DFT results

transition-state theory on rev-vdW-DF2//r2SCAN+rVV10 (no better than guessing on published processes) predicts that the initial uptake of tricarbonyl(2,3-dimethylbutadiene)ruthenium after the inhibitor (dimethylamino)trimethylsilane (100 Pa; a full layer wherever it stays) on Ru(0001) (clean) vs. a-SiO2 (4.1 OH nm⁻²) (at 10 Pa precursor) (remark: this method missed its lab check on sticking probabilities; first steps on ideal surfaces, not a film's selectivity; one patch of a glass that a learned potential made; the slab has a lower form; this approach missed its lab check on selectivity; uptake on Ru(0001) is rough; uptake on SiO2 is rough) has an orders of magnitude by which uptake on Ru(0001) is faster than on SiO2 at 150 °C of 29.7 and an orders of magnitude by which uptake on Ru(0001) is faster than on SiO2 at 250 °C of 24.2. r2SCAN gives an O vacancy near the interface of Hf0.5Zr0.5O2/SiO2 on Si(001) (4.7 Å into the amorphous Hf0.5Zr0.5O2 from interface 3, the second interface of SiO2 with Hf0.5Zr0.5O2, at a site bonded to 2 Hf + 1 Zr) (remark: one site in one model; one charge is only metastable; the glass itself may hold the carrier; includes a wider rearrangement of the stack; not converged with the cell's size; a lower structure may be missing; the same calculation in HSE06 missed its lab check) a Fermi energy relative to the Si VBM at which charge states +2 and +1 are equally stable of 1.16 eV. binary-encounter-Bethe (BEB) theory on Hartree-Fock orbitals with an ωB97M-V threshold gives gaseous LaCl2I (name: dichloroiodolanthanum) (remark: not checked against measurements; Hartree-Fock's electronic state may differ from DFT's) a total electron ionization cross section at 70 eV of 16.2 Å², a total electron ionization cross section at 100 eV of 15.2 Å², a total electron ionization cross section at 200 eV of 11.4 Å², a total electron ionization cross section at 500 eV of 6.43 Å² and a total electron ionization cross section at 1000 eV of 3.83 Å². LAK on r2SCAN geometries gives a Zn atom (bonded to 4 O; 3.14 Å from the defect) at an O vacancy holding one H (charge +1; as H on metal; the missing O was bonded to 1 Ga and 3 Zn; nearest metals Ga at 1.8 Å, Zn at 1.9 Å, Zn at 2.4 Å, Zn at 3.0 Å and Zn at 3.2 Å) in gallium zinc oxide (amorphous, 1 Ga per 2 Zn) (remark: such values missed their lab check; a learned potential made the glass) a ⁶⁷Zn quadrupole coupling C_Q (eQV_zz/h) of -24.6 MHz. r2SCAN predicts that an In atom (bonded to 5 O; 3.19 Å from the defect) at an O vacancy holding one H (charge +1; as H on metal; the missing O was bonded to 1 In, 1 Ga and 1 Zn; nearest metals In at 1.8 Å, Zn at 2.5 Å, Ga at 2.6 Å, In at 3.2 Å and Zn at 3.4 Å) in amorphous In-Ga-Zn-O (In:Ga:Zn = 1:1:4) (remark: not checked against measurements; a learned potential made the glass; without the cell's charged background, about 0.2 eV higher per unit of positive charge; with the core hole its sign may differ) has an initial-state In 1s core-level shift (CLS) from the mean In binding energy in the defect-free film of 0.18 eV and an initial-state ΔBE(In 1s) vs. the same atom without the defect of 0.10 eV. harmonic transition-state theory on r2SCAN+rVV10//rev-vdW-DF2 gives the dissociation of Ru(acac)3* into Ru(acac)2* and acac* on Ru(0001) with 7.5 preadsorbed H atoms per nm² (1.59 nm² cell, acac: acetylacetonate) (remark: the same calculation in rev-vdW-DF2 missed its lab check on clean surfaces' barriers; DFT didn't follow the whole path; may be too fast, as any rise to the separated fragments isn't counted) a log10 of the forward rate coefficient in s⁻¹ at 200 °C of 9.4, a log10 of the forward rate coefficient in s⁻¹ at 300 °C of 10.0 and a log10 of the forward rate coefficient in s⁻¹ at 400 °C of 10.4. harmonic transition-state theory on r2SCAN+rVV10//rev-vdW-DF2 gives the reaction CHCCHCHC* → CCHCHC* + CH* on W(110) (remark: the same calculation in rev-vdW-DF2 missed its lab check on barriers) a log10 of the forward rate coefficient in s⁻¹ at 200 °C of 4.1, a log10 of the forward rate coefficient in s⁻¹ at 300 °C of 5.8, a log10 of the forward rate coefficient in s⁻¹ at 400 °C of 6.9 and a 300 °C reverse rate constant per site at unit coverages, log10(k/s⁻¹) of 0.0. B3LYP-D4/C-PCM with 12 explicit outer waters predicts that [SnCl(OH)4(H2O)]⁻(aq) (singlet with an octahedral ligand arrangement) has a mean Sn–Cl bond distance of 2.484 Å, a Sn–O(H) bond length (avg.) of 2.063 Å, an average Sn–OH₂ bond length of 2.250 Å, a count of donated hydrogen bonds to outer-sphere water of 5 and a H-bond count with outer waters (solute as acceptor) of 9.